With rSCAN, we obtain for Be4TeO3 (#215) (remark: doubtful: it includes the strain energy of another functional's geometry) an energy of mixing from BeTe and BeO in the F-43m structure of 784.8 meV/atom.